Simulation summary

formula; space group; functional; result
PuAuCd₂O₆; C2/m; r2SCAN+U; magnetic polarization J 0.24 T
Ga2AlSn; R-3m; DFT-r2SCAN; "interband imaginary permittivity ε″ at 0.5 eV 112; interband imaginary permittivity ε″ at 0.75 eV 103; interband imaginary permittivity ε″ at 1 eV 83; interband imaginary permittivity ε″ at 1.25 eV 49; interband imaginary permittivity ε″ at 1.5 eV 43; interband imaginary permittivity ε″ at 2 eV 24"
C₁₁H₁₁CdNO₅; P1̄; r2SCAN+rVV10; "hole effective mass mh* at 6° from [001] 4.8 mₑ; hole mass 14° off the (010) normal 33 mₑ"
NbHfLaO₆; P3̄1c; DFT-r2SCAN; "effective hole mass parallel to the ab plane 2.6 mₑ; hole mass parallel to the c-axis 1.8 mₑ"
IrRu₂Sc₃; P4/mmm; DFT-r2SCAN; resistivity × MFP, worst axis 9.32 ×10⁻¹⁶ Ω m²
cubic perovskite potassium metaniobate; -; r2SCAN + SOC; electronic band gap at the r2SCAN+SOC level 1.90 eV
HfBa₂OS₃; Immm; DFT-r2SCAN; average electron effective mass 0.64 mₑ
BaLa2Co3O9; P-3; r2SCAN+U; "Vzz at the Ba nucleus 8.15 ×10²¹ V/m²; ηQ(Ba) 0.02; unsigned quadrupole coupling constant (QCC) of Ba 46.5 MHz; highest zero-field quadrupole resonance frequency of the Ba nuclei 23.2 MHz; Vzz at the La nucleus -1.96 ×10²¹ V/m²; ηQ(La) 0.54"
Y3Rh2IrIn3; P-62m; DFT-r2SCAN; electronic DOS at the Fermi energy 0.59 per eV per atom
Bi25MnO40; C2; r2SCAN+U; formation enthalpy -1.38 eV/atom
cesium fluorosulfonate; P2₁/c; r2SCAN + SOC; electronic band gap at the r2SCAN+SOC level 6.28 eV
Mn₂Ag₃Br₈; C2/m; r2SCAN+U+rVV10; "average Bader volume per Ag atom 19.2 Å³; average Bader volume per Mn atom 14.8 Å³; average Bader volume per Br atom 34.9 Å³"